DFT results

SiC (silicon carbide) (#216), stretched along [100], otherwise unconstrained by r²SCAN → stiffness of the softest long-wavelength acoustic wave (at 30% tensile strain) 22.4 GPa
GaAs (F-43m), in tension along [100], other stresses relaxed by r²SCAN → stiffness of the softest long-wavelength acoustic wave (at 27.5% tensile strain) 5.0 GPa
RuAl (ruthenium aluminide) (#221), compressed along the [110] axis, cell otherwise free to relax by r²SCAN (remark: run without spin, though a magnetic state lies lower at the highest stress; past the first instability in r2SCAN) → stiffness of the softest long-wavelength acoustic wave (at 12% compressive strain) 33.2 GPa
TiN (titanium mononitride) (#225), stretched along [100] with all other stress components relaxed to a constant 2 GPa hydrostatic tension, stress and strain in excess of their hydrostatic values by r²SCAN → stiffness of the softest long-wavelength acoustic wave (at 7.5% tensile strain) 122.7 GPa
Cu (copper) (#225), under hydrostatic tension by r²SCAN → stiffness of the softest long-wavelength acoustic wave (at 12% mean linear strain) 9.6 GPa
MoSi2 (I4/mmm), C11b structure, in uniaxial strain normal to (001), lateral lattice held by r²SCAN (remark: past the first instability in r2SCAN) → stiffness of the softest long-wavelength acoustic wave (at 12% tensile strain) 72.5 GPa, stiffness of the softest long-wavelength acoustic wave (at 15% tensile strain) 35.9 GPa
AlN (aluminum nitride) (#186), WZ, [10-10] tension, other σij = 0 by r²SCAN → stiffness of the softest long-wavelength acoustic wave (at 15% tensile strain) 37.2 GPa
InP (F-43m), under a constant hydrostatic pressure of 8 GPa, in tension along [100], other stresses relaxed, stress and strain counted from the hydrostatic state by r²SCAN (remark: past the first instability in r2SCAN) → stiffness of the softest long-wavelength acoustic wave (at 20% tensile strain) -0.9 GPa, stiffness of the softest long-wavelength acoustic wave (at 30% tensile strain) -6.1 GPa
W (tungsten) (#229), uniaxial tension along [111] superimposed on a constant hydrostatic pressure of 8 GPa, other stress components relaxed, stress and strain relative to the hydrostatic state by r²SCAN → stiffness of the softest long-wavelength acoustic wave (at 22.5% tensile strain) 40.8 GPa
TiSi2 (titanium disilicide) (#70), C54, lattice parameters b < a < c, under purely uniaxial tensile stress in the [011] direction by r²SCAN → stiffness of the softest long-wavelength acoustic wave (at 10% tensile strain) 36.7 GPa
Ir (iridium) (#225), (110) equi-biaxial tensile straining with free Poisson relaxation perpendicular to the plane by r²SCAN → stiffness of the softest long-wavelength acoustic wave (at 4% biaxial strain) 141.4 GPa, stiffness of the softest long-wavelength acoustic wave (at 6% biaxial strain) 119.8 GPa
Rh (Fm-3m), under a constant hydrostatic pressure of 8 GPa, in tension along [100], other stresses relaxed, stress and strain counted from the hydrostatic state by r²SCAN (remark: run without spin, though a magnetic state lies lower at the highest stress) → stiffness of the softest long-wavelength acoustic wave (at 10% tensile strain) 84.0 GPa
Si (Fd-3m), in uniaxial strain normal to (110), lateral lattice held by r²SCAN → stiffness of the softest long-wavelength acoustic wave (at 21% tensile strain) 21.6 GPa
Si3N4 (P63/m), β-Si3N4-type structure, in biaxial tension in (11-20), equal strains in the plane, free along its normal by r²SCAN (remark: past the first instability in r2SCAN) → stiffness of the softest long-wavelength acoustic wave (at 18% biaxial strain) -193.0 GPa
Mo (molybdenum) (#229), shear plane (110), shear direction [1-10], remaining stresses zero by r²SCAN → stiffness of the softest long-wavelength acoustic wave (at 14% shear strain) 29.8 GPa
Ru (ruthenium metal) (#194), uniaxial tension along [0001] superimposed on a constant hydrostatic pressure of 8 GPa, other stress components relaxed, stress and strain relative to the hydrostatic state by r²SCAN (remark: past the first instability in r2SCAN) → stiffness of the softest long-wavelength acoustic wave (at 10% tensile strain) 104.4 GPa, stiffness of the softest long-wavelength acoustic wave (at 15% tensile strain) 37.1 GPa
Ta (tantalum metal) (#229), (112)[-1-11] shear at a constant hydrostatic pressure of 4 GPa, other stress components relaxed, stress and strain relative to the hydrostatic state by r²SCAN → stiffness of the softest long-wavelength acoustic wave (at 10.5% shear strain) 30.1 GPa, stiffness of the softest long-wavelength acoustic wave (at 14% shear strain) 17.7 GPa
Al (aluminum) (#225), stretched along [211], otherwise unconstrained by r²SCAN (remark: past the first instability in r2SCAN) → stiffness of the softest long-wavelength acoustic wave (at 15% tensile strain) 0.0 GPa
CoSi2 (cobalt disilicide) (#225), fluorite phase, (001)[110] shear deformation with the remaining strain components free to relax by r²SCAN → stiffness of the softest long-wavelength acoustic wave (at 10.5% shear strain) 16.5 GPa
WSi2 (tungsten disilicide) (#139), C11b structure, under hydrostatic tensile stress by r²SCAN (remark: past the first instability in r2SCAN) → stiffness of the softest long-wavelength acoustic wave (at 10% mean linear strain) 68.4 GPa
TaN (tantalum mononitride) (#187), structure type WC, shear plane (10-10), shear direction [0001], other σij = 0 by r²SCAN → stiffness of the softest long-wavelength acoustic wave (at 14% shear strain) 53.4 GPa
Ge (germanium) (#227), stretched along [211], otherwise unconstrained by r²SCAN → stiffness of the softest long-wavelength acoustic wave (at 17.5% tensile strain) 12.3 GPa
Al2O3 (aluminum oxide) (#167), corundum-type, under pure shear stress along [1-100] on (0001) by r²SCAN → stiffness of the softest long-wavelength acoustic wave (at 17.5% shear strain) 2.2 GPa
C (carbon) (#227), stretched along [210], otherwise unconstrained by r²SCAN → stiffness of the softest long-wavelength acoustic wave (at 12.5% tensile strain) 285.3 GPa, stiffness of the softest long-wavelength acoustic wave (at 17.5% tensile strain) 127.3 GPa